| crystal | space group | case | functional | remark | result |
|---|---|---|---|---|---|
| amorphous multicomponent oxide with In, Ga and Zn cations in a mole ratio of 10:1:1 | - | O atom (neighbours In at 2.07 Å (which has 4 O), In at 2.14 Å (5 O), In at 2.17 Å (5 O); 2.42 Å from the defect) at an O vacancy (charge 0; the missing O was bonded to 4 In; nearest metals In at 1.8 Å, In at 2.0 Å, In at 2.4 Å, In at 2.7 Å and In at 3.9 Å), 1 eV smearing, energy calibration from the experimental ZnO peak position | r2SCAN with half a core hole | such values missed their lab check; a learned potential made the glass | oxygen K-edge XAS onset (0.25 Mb cross-section threshold) 530.58 eV; intensity-weighted mean energy of the O K-edge absorption (528–548 eV) 538.01 eV; X-ray absorption peak energy E_p (O K edge, 1st of 3 peaks) 532.9 eV; O K-edge XAS peak position (peak 2 of 3) 537.8 eV; O K-edge XANES peak position (peak 3 of 3) 540.2 eV |
| CH4 adsorbed on α-cristobalite SiO2(101) with 4.9 Cl per nm² | - | coverage 0.61 per nm², intact | r2SCAN+rVV10 | not checked against measurements | ΔE_ads (negative means binding) -0.14 eV |
| reaction in water in which HO2⁻ retains its O–O bond while cleaving the Si–O bond of a Si(OSiH3)(OH)2-OH cluster used to model SiO2 | - | extra explicit waters: 3, etchant: 1 M, mechanism: associative | DLPNO-CCSD(T)/CBS//B3LYP-D4 plus ωB97M-V/SMD solvation | this method missed its lab check | Δ‡G at 25 °C (greatest increase from the reactants or any preceding local minimum) 76.4 kJ mol⁻¹; log₁₀(k_TST/s⁻¹) per bond (25 °C, [etchant] = 1 M) -0.6 |
| first reaction intermediate formed when HBr breaks the In-P bond of In(OH)2(H2O)-PH2 (a model cluster for InP) in water | - | 3 further explicit waters, etchant at 1 mol/L, its parts already together, a path on which the metal first binds the new group; at this point: with the bond whole and a new group other than water on the metal | B3LYP-D4/C-PCM | - | In-P bond distance (bond to the leaving group) 2.508 Å; length of the new In-Br bond 2.598 Å; new bond–leaving group bond angle 129 degrees |
| InGaZnO4 with an amorphous structure | - | O atom (bonded to 2 Ga and 1 Zn; 2.87 Å from the defect) at interstitial H (charge -1; as H on metal; nearest metals In at 1.8 Å, In at 2.2 Å, Zn at 2.4 Å, Ga at 3.1 Å and Ga at 3.3 Å) | DFT (r2SCAN) | such values missed their lab check; a learned potential made the glass; usually not the lowest form at this charge; includes a lasting rearrangement of the glass | ¹⁷O quadrupole coupling constant (C_Q) 5.93 MHz; asymmetry parameter η of the electric field gradient tensor 0.35 |
| HfZrO4 | P-1, No. 2 | Au interstitial (Au(i)), ordered alloy, chemical potentials referenced to the elemental phases | r2SCAN with HSE06 band edges | a lower state may be missing; not checked against measurements | defect formation energy with E_F halfway between the VBM and CBM 5.44 eV; stable charge state q at midgap E_F 1 e |
| amorphous In-Zn oxide (In:Zn = 1:2) | - | O atom (bonded to 1 In and 3 Zn; 3.87 Å from the defect) at interstitial H (charge -1; as a hydroxyl; nearest metals Zn at 2.4 Å, Zn at 2.4 Å, In at 2.6 Å, In at 2.7 Å and Zn at 2.7 Å) | DFT (r2SCAN) | not checked against measurements; a learned potential made the glass; it may ionize in a larger cell; metals trap two of the electrons, and in HSE06 such forms are almost never as stable as charge +1; includes a lasting rearrangement of the glass; without the cell's charged background, about 0.2 eV higher per unit of positive charge; with the core hole its sign may differ | initial-state chemical shift of the O 1s binding energy from its mean in the defect-free film 0.35 eV; initial-state chemical shift of the O 1s XPS binding energy from the same atom's defect-free value -0.12 eV |
| hydroxylated α-Al2O3(0001), with 15.3 bridging OH per nm² | - | reaction O-H* + InEt3 → O-InEt2* + C2H6 (first ligand exchange), computational cell spanning 1.37 nm^2 | rev-vdW-DF2//r2SCAN+rVV10 | r2SCAN+rVV10 missed its lab check on barriers | activation energy from the adsorbed state 0.99 eV; transition-state energy relative to the separated reactants -0.22 eV; reverse activation energy relative to the adsorbed products 1.70 eV; overall energy barrier including desorption (largest rise from any state to a subsequent one) 0.99 eV |